Simulation summary

Within vdW-DF-cx, Pb2HfNbO6 in P4mm (remark: doubtful: it includes the strain energy of another functional's geometry) is found to have an energy relative to the P4/mmm structure of 11.34 meV/atom.